DFT results

* triclinic AuCl7Te (P-1): r2SCAN+rVV10 electrons per atom (filled shells, Au 5d) 9.0, band centre from the valence band top (filled shells, Au 5d) -3.87 eV, electrons per atom (filled shells, Te 5s) 1.9, band centre from the valence band top (filled shells, Te 5s) -11.06 eV, electrons per atom (filled shells, Te 5p) 2.7, electrons per atom (filled shells, Cl 3p) 5.3
* LiCe2Ir4Si3 (P-4m2): r²SCAN electrons per atom (filled shells, Si 3p) 2.8, band centre from the Fermi level (filled shells, Si 3p) -4.02 eV
* triclinic C26H34N2O4 (P1): r2SCAN+rVV10 electrons per atom (filled shells, N 2p) 3.1, band centre from the valence band top (filled shells, N 2p) -5.06 eV
* monoclinic Br6PbRb2Sr (P2_1/c): r2SCAN+rVV10 electrons per atom (filled shells, Rb 4p) 6.0, band centre from the valence band top (filled shells, Rb 4p) -9.25 eV, electrons per atom (filled shells, Pb 6s) 2.0, band centre from the valence band top (filled shells, Pb 6s) -6.07 eV, electrons per atom (filled shells, Pb 6p) 1.4, electrons per atom (filled shells, Br 4p) 5.7
* triclinic C12H12ClNO2S3 (P-1): r2SCAN+rVV10 electrons per atom (filled shells, N 2p) 3.7, band centre from the valence band top (filled shells, N 2p) -6.73 eV, electrons per atom (filled shells, S 3p) 3.6, band centre from the valence band top (filled shells, S 3p) -3.07 eV, electrons per atom (filled shells, Cl 3p) 5.1, band centre from the valence band top (filled shells, Cl 3p) -3.70 eV
* β-HfMo2O8 (C2/c): r²SCAN electrons per atom (filled shells, Hf 5d) 1.6, band centre from the valence band top (filled shells, Hf 5d) -3.25 eV, electrons per atom (filled shells, Mo 4d) 3.3, band centre from the valence band top (filled shells, Mo 4d) -3.81 eV, electrons per atom (filled shells, O 2p) 4.7, band centre from the valence band top (filled shells, O 2p) -2.18 eV
* orthorhombic Al9La11Zn4 (Cmmm): r²SCAN electrons per atom (filled shells, La 5d) 2.4, band centre from the Fermi level (filled shells, La 5d) -1.83 eV, electrons per atom (filled shells, La 4f) 0.2, band centre from the Fermi level (filled shells, La 4f) -1.09 eV, electrons per atom (filled shells, Zn 3d) 9.9, band centre from the Fermi level (filled shells, Zn 3d) -7.48 eV
* LaRhCuAl2 (P4/nmm): r²SCAN electrons per atom (filled shells, La 5d) 2.2, band centre from the Fermi level (filled shells, La 5d) -2.43 eV, electrons per atom (filled shells, La 4f) 0.2, band centre from the Fermi level (filled shells, La 4f) -1.85 eV, electrons per atom (filled shells, Rh 4d) 8.4, band centre from the Fermi level (filled shells, Rh 4d) -2.75 eV
* monoclinic FLuMo2O7 (P2/c): r²SCAN electrons per atom (filled shells, Lu 5d) 1.0, band centre from the valence band top (filled shells, Lu 5d) -3.27 eV, electrons per atom (filled shells, Lu 4f) 14, band centre from the valence band top (filled shells, Lu 4f) -1.31 eV, electrons per atom (filled shells, Mo 4d) 3.3, band centre from the valence band top (filled shells, Mo 4d) -3.89 eV
* hexagonal Cr6P4U (P-6m2): r²SCAN electrons per atom (filled shells, U 6d) 2.9, electrons per atom (filled shells, U 5f) 3.0, band centre from the Fermi level (filled shells, U 5f) -0.68 eV, electrons per atom (filled shells, Cr 3d) 5.2, band centre from the Fermi level (filled shells, Cr 3d) -2.29 eV, electrons per atom (filled shells, P 3p) 3.6
* orthorhombic Br5KSrTl2 (Cmc2_1): r2SCAN+rVV10 electrons per atom (filled shells, K 3p) 6.0, band centre from the valence band top (filled shells, K 3p) -12.37 eV, electrons per atom (filled shells, Tl 6s) 2.0, band centre from the valence band top (filled shells, Tl 6s) -3.55 eV, electrons per atom (filled shells, Tl 6p) 0.8, electrons per atom (filled shells, Br 4p) 5.6
* C12H12N4O4Zn (P-1): r2SCAN+rVV10 electrons per atom (filled shells, Zn 3d) 10, band centre from the valence band top (filled shells, Zn 3d) -4.77 eV, electrons per atom (filled shells, C 2p) 2.8, band centre from the valence band top (filled shells, C 2p) -4.94 eV, electrons per atom (filled shells, O 2p) 4.5, band centre from the valence band top (filled shells, O 2p) -3.88 eV